Computed values

Crystal & Symmetry & Case & Theory & Remark & Result \\
\hline
S at the coincidence interface of Ru(0001) with β-Si3N4(0001) & - & most stable interstitial site, one solute atom per 1.58 nm², matched at 25:3 surface cells, rotated by 30°, Si3N4 strained by 2.6% and 2.6% & DFT (r2SCAN) & not checked against measurements; an idealized interface, with no sites tried inside the Si3N4 & solute segregation energy, referenced to a substitutional site in bulk Ru (negative values favour segregation) -1.57 eV \\
zirconium dodecaboride (ZrB12) & Fm-3m & - & optB88-vdW//rev-vdW-DF2 & not checked against measurements & enthalpy of formation at 298 K (harmonic approximation) -0.234 eV/atom \\
gaseous WF(OH) & - & name: fluoro(hydroxo)tungsten & binary-encounter-Bethe (BEB) theory on Hartree-Fock orbitals with an ωB97M-V threshold & not checked against measurements; Hartree-Fock's electronic state may differ from DFT's; a ground state's spin is unsure & total EI cross section (8 eV) 0.0105 Å²; total EI cross section (10 eV) 0.380 Å²; total EI cross section (12 eV) 0.920 Å²; total EI cross section (15 eV) 1.73 Å²; total EI cross section (20 eV) 3.14 Å²; total EI cross section (30 eV) 5.27 Å² \\
TiN(001)/P4mm-PbTiO3(001)/TiN(001) capacitor under short-circuit boundary conditions & - & 17 cation planes thick, ending in PbO, rock-salt TiN strained to fit the film, abrupt single-domain model, at the interface that the polarization points away from & r2SCAN+rVV10 & not checked against measurements; the electrode is strained by up to 8.1% & height of the first electrode layer above the film's outermost cations 2.96 Å; rumpling of the electrode's first atomic plane 0.92 Å; area-normalized Bader charge of the adjacent half-electrode 3.27 e/nm²; avg. Bader charge, outermost film O -1.21 e; max. height of film O above the film's terminating cation layer 0.63 Å \\